crystal	case	functional	remark	gain in potential energy (at 199.25 fs) [eV]	gain in potential energy (at 249.91 fs) [eV]	gain in potential energy (at 318.91 fs) [eV]	gain in potential energy (at 383.41 fs) [eV]	gain in potential energy (at 449.41 fs) [eV]	gain in potential energy (at 528.91 fs) [eV]
hydroxylated monoclinic HfO2(001), with 7.6 bridging OH per nm²	recoil ejection of Hf from the surface, kick along the outward normal to the Hf atom, which has 6 Hf-O bonds to the surface and lies 1.70 Å below the highest atom, 1.06 nm² cell at 0 K, one trajectory after a recoil of 12.63 eV	r2SCAN molecular dynamics	may be off, as the trajectory didn't conserve energy well	9.03	9.23	10.05	9.80	10.31	10.26